DFT results

Compound; System; Functional; Anharmonic fundamental frequency in the independent-mode approximation [1/cm]; First overtone ν02 (anharmonic) [1/cm]; Anharmonic fundamental frequency with H replaced by D [1/cm]; Anharmonic H/D frequency ratio; Anharmonic frequency shift relative to the harmonic value [%]
cubic BN; defect pair of an O dopant on a N site and an interstitial H atom (O(N)–Hᵢ), charge 0, C3v symmetry, local vibrational mode: the highest of 2, mainly a stretch of B-H; r²SCAN; 3015; 5966; 2211; 1.364; -2.1